B3LYP-D4/C-PCM with no outer waters gives the aqueous [CrF(OH)(H₂O)₄]⁺ ion (octahedral coordination, spin quartet) a bond distance d(O–H) for the H with the most positive atomic charge of 0.973 angstrom, a ZPVE of 302.9 kJ mol⁻¹ and a CN_Cr of 6.

B2GP-PLYP-D3(BJ)//ωB97X-D3(BJ) gives the CO⁺ + Fe(CO)₂ + 2e⁻ fragmentation channel of gas-phase Fe(CO)₃ under electron impact (remark: not checked against measurements; spin-contaminated) a thermochemical threshold E_th(0 K) of 15.37 eV.

r2SCAN-D4//ωB97X-D3(BJ) gives the gas-phase ion-pair formation e⁻ + TiCp(OH) → Ti(OH)⁺ + Cp⁻ + e⁻ (remark: not checked against measurements; an electronic state is unsure) a thermochemical threshold E_th(0 K) of 9.13 eV.

LAK on r2SCAN geometries gives an O atom (bonded to 2 In, 1 Ga and 1 Zn; 2.46 Å from the defect) at an O vacancy holding two H (charge 0; as two H on metals; the missing O was bonded to 4 In; nearest metals In at 2.1 Å, In at 2.3 Å, In at 2.3 Å, In at 2.5 Å and Zn at 3.5 Å) in low-density amorphous InGaZnO₄ (5.53 g/cm³) (remark: such values missed their lab check; a learned potential made the glass; the structure isn't a minimum in HSE06) a ¹⁷O QCC (C_Q) of 2.41 MHz.

one-shot HSE06 on r2SCAN+rVV10 orbitals and geometries gives a freestanding Hf₀.₅Zr₀.₅O₂ membrane with (1̄11) faces and 5 cation layers, derived from the monoclinic P21/c polymorph (alternate-plane Hf/Zr ordering, ε_biaxial = -3%, bare surfaces) (remark: not checked against measurements; the k-mesh can miss a band edge) an ionization energy of the surface with the higher vacuum level of 7.89 eV, an ionization potential (IP) at the face with the lower vacuum level of 7.81 eV, an EA (higher-vacuum-level surface) of 2.57 eV, an EA (lower-vacuum-level face) of 2.48 eV and a calculated energy gap (counting any surface states) of 5.3 eV.

transition-state theory on r2SCAN+rVV10 predicts that the reaction Mo(CO)5* + H2 → Mo(CO)4(H2)* + CO on a-TiO₂ surface (4.1 OH·nm⁻²) after conversion of Mo(CO)₆ to Mo(CO)₅* with CO evolution (in-plane cell area 1.46 nm², pressure of the gas 10 Pa) (remark: not checked against measurements; one patch of a glass that a learned potential made; the ligand could probably leave far faster unaided) has a log10 of the first-order pre-exponential factor for reaction of the adsorbed species in s⁻¹ at 250 °C of 14.1 and a log k (base 10, k in s⁻¹) for the surface reaction from the adsorbed state at 250 °C of 2.8.

DFT (LDA) gives perovskite SrHfO3 with 1 Mg for Hf and 2 Nb for Hf in 8 formula units (lowest arrangement found, stress-free, space group P-1, pseudocubic axes a ≤ b ≤ c) (remark: not checked against measurements) a lattice parameter a of 4.001 angstrom, a lattice constant b of 4.001 angstrom, a unit cell parameter c of 4.010 angstrom, a V per formula unit of 64.20 Å3, an average inter-octahedral bond angle at the shared anions of 157.7 degrees and a max. cell-angle deviation from 90° of 0.3 degrees.

harmonic transition-state theory on rev-vdW-DF2 predicts that the reaction TaI3* → TaI2* + I* on Al-terminated Al3Ta(110) (remark: this method missed its lab check on barriers) has a log10 of the forward rate constant in s⁻¹ at 200 °C of 8.1, a log10 of the forward rate constant in s⁻¹ at 300 °C of 8.8, a log10 of the forward rate constant in s⁻¹ at 400 °C of 9.3 and a base-10 logarithm of the per-site reverse rate constant in s⁻¹ at 300 °C and unit coverages of 8.8.

r2SCAN on r2SCAN+rVV10 geometries gives a P atom (bonded to 2 Si of the surface) of reacted PCl3 (split into P (on Si) and 3 × Cl (on Si)) on unpassivated silicon (100) in the p(2×2) tilted-dimer structure (adsorbate coverage of 0.85 per nm²) (remark: other products may be lower) a Bader atomic charge q(P) in the electronic ground state of -1.25 e, a net Bader charge of the core-ionized phosphorus atom, core-hole charge included of -1.18 e and a screening electrons gained by the adsorbate with the core hole (Bader count, which overstates charge transfer) of 0.82.

r2SCAN+rVV10 predicts that polar o-Hf₀.₅Zr₀.₅O₂ with 12.5% of the cations replaced by Fe and 3.12% of the O sites left vacant as compensation (0 GPa, Hf₁₄Zr₁₄Fe₄O₆₂ quasirandom supercell, single configuration, single domain, 1-axis on the long axis, 3-axis on the polarization vector as defined from cubic fluorite) (remark: not checked against measurements) has a piezoelectric coefficient e33 of -1.37 C/m², a piezoelectric coefficient e31 of -1.67 C/m², a piezoelectric coefficient e32 of -1.53 C/m², a piezoelectric coefficient e15 of -0.18 C/m² and a piezoelectric coefficient e24 of 0.45 C/m².

ωB97M-V/C-PCM//B3LYP-D4 gives the aqueous cleavage of the Al-O bond of Al(OH)2(H2O)-OSi(OH)3 (a cluster model of a silicate of Al) by HO2⁻ (keeping its O-O bond) (3 further explicit waters, etchant at 1 mol/L, a path on which the metal first binds the new group) (remark: this method missed its lab check; the change with temperature is unreliable; the metal has fewer neighbors than in many solids, so may react far more easily than its film; the metal may hold too few waters; ωB97M-V's barriers on metals are below measured ones; forms with a further bridge, which can be much lower, were left out) a log10 of the pseudo-first-order Eyring rate constant per bond in s⁻¹ at 80 °C and 1 mol/L etchant of 2.5.

HSE06+rVV10 on r2SCAN+rVV10 geometries predicts that one W atom on free-standing monolayer 1H-MoS2 with O in place of one S of the upper face (remark: the same calculation in r2SCAN+rVV10 missed its lab check; the atom pulls one of the sheet's from its place; a lower state that displaces an atom of the sheet isn't counted) has a binding energy at the most stable site, relative to the free atom (positive = bound) of 4.42 eV and an energy of the lowest-energy site referenced to the adatom on the pristine sheet of -2.58 eV.

r2SCAN+rVV10//rev-vdW-DF2 gives CH3F adsorbed on Mo(321) (remark: the same calculation in rev-vdW-DF2 missed its lab check on binding energies) a harmonic Gibbs free energy of adsorption at 10 Pa and 200 °C of 0.42 eV, a harmonic Gibbs free energy of adsorption at 10 Pa and 300 °C of 0.62 eV and a harmonic Gibbs free energy of adsorption at 10 Pa and 400 °C of 0.82 eV.

r2SCAN+rVV10 gives SiH2I2 adsorbed on fluorinated α-Al2O3(0001), with 15.3 bridging F per nm² (coverage 0.73 per nm², intact) an adsorbate net charge from Bader analysis of 0.04 e and a vacuum-level change caused by the adsorbate of 0.00 eV.

ωB97M-V//r2SCAN+rVV10 gives the reaction O-H* + Ru(EtCp)2 → O-Ru(EtCp)* + EtCpH (Ru(EtCp)2 = bis(ethylcyclopentadienyl)ruthenium) at a full inhibitor layer of butanethiol (bound by BuSH + OH* → C4H9S* + H2O; 3.1 per nm²) on OH-terminated amorphous Ta₂O₅ (4.7 OH nm⁻²) (slab cell with a surface area of 1.27 nm²) (remark: not checked against measurements; from a constrained structure, not a true saddle; one patch of a glass that a learned potential made; the slab has a lower form) an apparent activation energy relative to the separated reactants of 0.67 eV, an activation barrier relative to the adsorbed state of 1.67 eV and a ΔE‡ shift of the TS level by the inhibitor (inhibited − uninhibited, best site on each) of 0.42 eV.

rev-vdW-DF2 predicts that Ga_Cu in Cu(111) (site depth 4.1 Å) (remark: this method missed its lab check on pure metals) has a substitutional incorporation energy (Ga source: gaseous GaH₃ minus 3/2 H₂, Cu sink: crystalline Cu) of -1.85 eV.

r2SCAN+rVV10 gives Pt at the B position in h-BN a QTAIM charge of the Pt atom with the defect in the +1 charge state of 1.02 e, a QTAIM charge of the Pt atom with the defect in the 0 charge state of 0.81 e, a QTAIM charge of the Pt atom with the defect in the -1 charge state of 0.55 e, a QTAIM charge of the Pt atom with the defect in the -2 charge state of 0.33 e and a QTAIM charge of the Pt atom with the defect in the -3 charge state of 0.07 e.

PBE0-D3(BJ)//ωB97X-D3(BJ) gives gaseous AlH2(tBu) (name: (tert-butyl)dihydridoaluminium) a vertical IE of 8.79 eV and an adiabatic ionization potential of 7.88 eV.

r2SCAN ΔSCF on r2SCAN+rVV10 geometries gives a C atom (bonded to H, N and C) of intact adsorbed pyrrole on bare CoSi2(111), ending in a Si-Co-Si trilayer (coverage 0.91 per nm²) (remark: not checked against measurements) a core-level C 1s binding-energy shift (relative to C bonded to H, N and C in gaseous pyrrole, after adding the adsorbate-free surface's work function) of -0.37 eV, an initial-state part of the C 1s shift (relative to C bonded to H, N and C in gaseous pyrrole, after adding the adsorbate-free surface's work function) of 2.79 eV and a final-state (screening) part of the C 1s shift (relative to C bonded to H, N and C in gaseous pyrrole, after adding the adsorbate-free surface's work function) of -3.16 eV.

ωB97M-V//ωB97X-D3(BJ) gives dissociative ionization of gaseous Mo(CF₃)Cl₅ to MoCl₅⁺ + CF₃ + 2e⁻ by electron impact (remark: not checked against measurements) a thermochemical threshold E_th(0 K) of 9.74 eV.

r2SCAN-D4//PBE0-D3(BJ) predicts that the gas-phase reaction SiMe2(OMe)2 + HF → SiMeF(OMe)2 + CH4 has a ΔrH(298 K) of -161.9 kJ mol⁻¹.

r2SCAN+rVV10 gives the reaction 1/2 H2(g) → H(surface) on Ni(100) + 8.3 H/nm² (adsorbed on the bare surface) (A = 0.96 nm² per surface cell) (remark: this method missed its lab check) an avg. reaction energy, zero to current coverage of -0.62 eV and a mean reaction energy between 4.2 nm⁻² and this coverage of -0.62 eV.

HSE06 on r2SCAN geometries gives a Zn atom (bonded to 3 O at 1.86 to 1.96 Å) in amorphous In-Ga-Zn oxide (In:Ga:Zn = 3:1:2) (defect-free, quenched sample 7) (remark: such values missed their lab check; a learned potential made the glass) a C_Q(⁶⁷Zn) of 48.3 MHz.

r2SCAN+rVV10 gives the reaction N-H* + Mo(NtBu)2(NMe2)2 → N-Mo(NtBu)2(NMe2)* + HNMe2 (Mo(NtBu)2(NMe2)2 = bis(tert-butylimido)bis(dimethylamido)molybdenum) at a full inhibitor layer of acetic acid (bound by AcOH + NH2* → C2H3O2* + NH3; 4.3 per nm²), less one molecule per cell, on a-Si₃N₄ slab terminated by NH₂ (4.3 nm⁻²) and NH (4.3 nm⁻²) (slab cell with a surface area of 1.16 nm²) (remark: not checked against measurements; an unconfirmed saddle; its edge-sharing tetrahedra may be unusually reactive; one patch of a glass that a learned potential made; the slab has a lower form) an apparent activation energy relative to the separated reactants of 0.53 eV, an activation barrier relative to the adsorbed state of 1.52 eV and a ΔE‡ shift of the TS level by the inhibitor (inhibited − uninhibited, best site on each) of 0.95 eV.

rev-vdW-DF2 gives the transition state for diffusion of B into the Pt(111) surface (2.1 B atoms/nm², between its most stable site on the surface and that up to 2.15 Å deep) a B local-mode frequency, lower of two normal to the migration path, host frozen of 595 cm-1 and a vibrational wavenumber of B in the frozen host (upper of two modes normal to the path) of 757 cm-1.

DFT-PBEsol gives Y-substituted wurtzite Ga₀.₇₅Sc₀.₂₅N (12.5% cation-site substitution) (unstressed single-domain crystal, disorder represented by a single Ga₃₀Sc₁₂Y₆N₄₈ quasirandom cell) (remark: not checked against measurements) a piezoelectric coefficient e33 of 2.27 C/m², a piezoelectric coefficient e31 of -0.63 C/m², a piezoelectric coefficient e15 of -0.25 C/m² and an effective e31 of a clamped film of -2.06 C/m².

B2GP-PLYP-D3(BJ)//ωB97X-D3(BJ) predicts that the gas-phase dissociative ionization e⁻ + Co(CO)2(NO)(CNMe) → Co(CO)(NO)(CNMe)⁺ + CO + 2 e⁻ (CNMe: methyl isocyanide) (remark: not checked against measurements) has a thermochemical threshold E_th(0 K) of 7.91 eV.

r2SCAN+rVV10 predicts that BCl3 adsorbed on bare α-MoO3(010) (coverage 0.77 per nm², intact) has a shortest nonbonded B···O distance between adsorbate B and surface O of 2.78 angstrom and a largest change in d(B–Cl) from the free to the adsorbed molecule of 0.006 angstrom.

scalar-relativistic LDA gives the Se–Ru pair (neutral atoms, isolated) (lowest state found, impact parameter b = 0, vs. E_cm) (remark: not checked against measurements) an internuclear separation at closest approach for E = 1000 eV of 0.631 angstrom and an internuclear separation at closest approach for E = 3000 eV of 0.4564 angstrom.

r2SCAN+rVV10//rev-vdW-DF2 gives the reaction Ti(CH3CH(CH2)O)(CH3CH(CH3)O)* → Ti(CH3CH(CH3)O)* + CH3CH(CH2)O* on Si/Ti-terminated C54-TiSi2(131) (axes a < b < c) (remark: this method puts whole depositions too far uphill) a ΔE_rxn (species adsorbed separately) of 0.93 eV.

PW6B95-D3(BJ)//ωB97X-D3(BJ) gives the reactant complex of the gas-phase ligand exchange MoO2Cl2 + AlH(CH3)2 → MoH(O)2Cl + Al(CH3)2Cl (singlet) (remark: not checked against measurements) a ΔH_298 with respect to the isolated reactants of -84.7 kJ mol⁻¹.

DLPNO-CCSD(T)/CBS//B3LYP-D4 plus ωB97M-V/SMD solvation gives the reaction Br₂ + Ge(OH)₂(SiH₃)₂ → GeBr(OH)₂(SiH₃) + SiH₃Br in aqueous solution (1 mol dm⁻³ in pure water, undissociated forms, no explicit solvent) (remark: checked against only a few measurements) a ΔG at 25 °C of -269.2 kJ mol⁻¹.